Simulation summary

- CdPo (space group F-43m): r2SCAN κ-weighted median phonon MFP (r2SCAN, BTE, 300 K) 153.9 nm, four-phonon scattering fraction for heat-carrying modes at 300 K from the Boltzmann transport equation with r2SCAN 61.3 %
- AgZn2InPo4 (space group #121): r2SCAN κ-weighted median phonon MFP (r2SCAN, BTE, 300 K) 72.8 nm, four-phonon scattering fraction for heat-carrying modes at 300 K from the Boltzmann transport equation with r2SCAN 30.5 %
- Mg2TiO2(BO3) (space group Pbam): r2SCAN κ-weighted median phonon MFP (r2SCAN, BTE, 300 K) 21.4 nm, four-phonon scattering fraction for heat-carrying modes at 300 K from the Boltzmann transport equation with r2SCAN 9.5 %
- Cu2GeTe2Se (space group #36): r2SCAN κ-weighted median phonon MFP (r2SCAN, BTE, 300 K) 68.1 nm, four-phonon scattering fraction for heat-carrying modes at 300 K from the Boltzmann transport equation with r2SCAN 13.1 %
- Cu2GaS3 (space group Cc): r2SCAN κ-weighted median phonon MFP (r2SCAN, BTE, 300 K) 247.1 nm, four-phonon scattering fraction for heat-carrying modes at 300 K from the Boltzmann transport equation with r2SCAN 14.8 %
- SrSi4O9 (space group P321): r2SCAN κ-weighted median phonon MFP (r2SCAN, BTE, 300 K) 7.9 nm, four-phonon scattering fraction for heat-carrying modes at 300 K from the Boltzmann transport equation with r2SCAN 7.2 %
- Sr2Sc2Sn2O (space group #139): r2SCAN κ-weighted median phonon MFP (r2SCAN, BTE, 300 K) 23.4 nm, four-phonon scattering fraction for heat-carrying modes at 300 K from the Boltzmann transport equation with r2SCAN 13.1 %, increase in κ_L from natural abundance to isotopically pure at 300 K in r2SCAN 1.69 %
- alpha-strontium metatantalate: r2SCAN κ-weighted median phonon MFP (r2SCAN, BTE, 300 K) 18.5 nm, isotopically pure average lattice thermal conductivity at 300 K (r2SCAN, BTE) 5.16 W/m·K, four-phonon scattering fraction for heat-carrying modes at 300 K from the Boltzmann transport equation with r2SCAN 5.4 %
- CuGeAsS (space group R3m): r2SCAN κ-weighted median phonon MFP (r2SCAN, BTE, 300 K) 180.1 nm, four-phonon scattering fraction for heat-carrying modes at 300 K from the Boltzmann transport equation with r2SCAN 14.0 %
- Sc4GeTe4 (space group #12): r2SCAN κ-weighted median phonon MFP (r2SCAN, BTE, 300 K) 58.7 nm, four-phonon scattering fraction for heat-carrying modes at 300 K from the Boltzmann transport equation with r2SCAN 4.7 %
- orthorhombic gadolinium scandium oxide: r2SCAN κ-weighted median phonon MFP (r2SCAN, BTE, 300 K) 63.0 nm, four-phonon scattering fraction for heat-carrying modes at 300 K from the Boltzmann transport equation with r2SCAN 11.2 %